| crystal | space group | case | theory | remark | result |
|---|---|---|---|---|---|
| calcium lead platinum oxide (CaPbPt₃O₈) | #160 | - | DFT (PBEsol) | - | computed VBM–CBM gap 0.35 eV |
| scandium nickel boride (Sc₃Ni₂₀B₆) | #225 | - | DFT (PBE) | - | E_f -0.44 eV atom⁻¹ |
| lithium silver niobium oxide (LiAgNb₂O₆) | #146 | - | DFT (PBE) | doubtful | orientationally averaged effective hole mass (harmonic average) 2.631 m_0 |
| GeSc₂S₂Te₂ | #160 | - | r2SCAN+rVV10 | - | electronic density of states near the Fermi level (within about 0.2 eV) 0.827 states/eV per atom |
| molybdenum antimonide (Mo₃Sb₇) | #229 | uniaxial strain ∥ [111]: +1.5% | PET-OMAD-S (machine-learned potential) | - | mean atomic volume 21.6 Å3/atom |
| ordered SrZr₀.₅Ti₀.₅O₃ | #127 | - | DFT (PBEsol) | - | computed VBM–CBM gap 2.02 eV |
| ordered PtS₀.₇₅Se₀.₇₅Te₀.₅ | #6 | uniaxial strain ∥ [100]: +4.5% | vdW-DF-C09 | - | electronic density of states near the Fermi level (within about 0.4 eV) 0.256 states/eV per atom; energy relative to the unstrained structure 3.767 meV/atom; tension-positive uniaxial stress 1.270 GPa |
| barium lead zirconium oxide (BaPbZr₂O₆) | #25 | uniaxial strain ∥ [001]: +0.5% | DFT (PBEsol) | - | longest Zr–neighbour distance in the first coordination sphere 2.184 angstrom; ⟨ε⊥⟩ -0.127 % |
| BaSiCS | - | nanosheet | rev-vdW-DF2 | doubtful | work function Φ 5.39 eV |
| ordered LiAgSe₀.₅Te₀.₅ | #99 | - | PBE+D3 | - | mean atomic volume 20.0 Å3/atom |
| gallium aluminum phosphide (Ga₂AlP₃) | #156 | (112̄0) biaxial strain, ε = +1% | DFT (PBE) | - | unit-cell edge length a 3.918 angstrom; lattice constant c 9.628 angstrom; D_calc 3.391 g/cc; nearest-neighbor distance averaged over all atoms 2.390 angstrom; shortest Ga–neighbor distance in the first coordination shell 2.390 angstrom; longest Ga–neighbour distance in the first coordination sphere 2.408 angstrom |
| cubic NaTaO₃ | #221 | - | DFT (PBEsol) | - | softest optical mode frequency at q = 0 (negative if unstable) -41.96 1/cm; mean high-frequency relative permittivity 5.277; zero-frequency electronic refractive index (directional average) 2.297; birefringence n∥ − n⊥ relative to the optic axis 0.000 |